Calculated properties

At the HLE17 level, orthorhombic In₂AlSb₃ (Cmmm) (remark: doubtful: the cells may differ in a second way, such as a distortion that only some of them made, so their differences needn't come from the stated change) shows a mean density of states in a window of roughly ±0.4 eV centred on EF of 0.558 states/eV per atom. At the PBEsol level, tetragonal V₂Ir₃Ag (P4/mmm) shows a V/N of 14.2 Å3/atom. At the LDA level, hexagonal Sc₃Ir₂Ag₃ (P6̄2m) shows a mean density of states in a window of roughly ±0.2 eV centred on EF of 0.467 states/eV per atom. At the PBEsol+D3 level, Al2PAs (P3m1) shows a calculated direct band gap of 1.828 eV. According to Stillinger-Weber (force field), monoclinic ordered HgS₀.₆Se₀.₄ (Cm) (+0.8% strain applied along the [010] axis) has a V/N of 26.3 Å3/atom. According to r2SCAN, orthorhombic SrAsP (Pna2₁) has a V/N of 29.4 Å3/atom. According to PBEsol, rhombohedral Ta₂W₃Al₂ (R3̄m) has an E_f of 0.01 eV/atom. According to HSE06+D3(BJ), orthorhombic C₂N₂Te₂Se (Pnma) (at p = 1 GPa) has an electron effective mass of 0.59 m0. According to r2SCAN, orthorhombic Sn₂Hg₂SeTe₃ (Cmmm) has a calculated bandgap of 0.00 eV. At the MS-PBEl level, monoclinic MgSn₂I₆ (C2/m) shows an electron effective mass of 0.46 m0. At the LAK level, Ba2SnTeS6 (Pmn21) (remark: doubtful: it includes the strain energy of another functional's geometry) shows an E_f of -1.13 eV/atom. At the AM05 level, La2Ni2SnSiAs2 (P4mm) shows a calculated bandgap of 0.00 eV. According to HSE06, rhombohedral Sr₂AuP (R3m) (in the Ba₂AuP lattice) has a calculated bandgap of 1.43 eV. At the EAM (force field) level, cubic TiCo₅ (F4̄3m) (+2.25% biaxial strain in (001), no Poisson relaxation) shows a strain energy of 13.69 meV/atom and a half-trace of the in-plane stress tensor (compression negative) of 7.491 GPa. At the MS0 level, tetragonal CoPd₇Si₂ (I4/mmm) (remark: doubtful: it includes the strain energy of another functional's geometry) shows an E_f of -0.49 eV/atom. According to PBEsol, monoclinic SrP (C2/m) has an E_f of -0.87 eV/atom.